Simulation summary

Compound; Functional; Reaction barrier referenced to the separately adsorbed reactants [eV]
reaction step from N(CH3)2* and HCOOH* to HN(CH3)2* and HCOO* on the Mo(321) facet; RPBE//rev-vdW-DF2; 1.69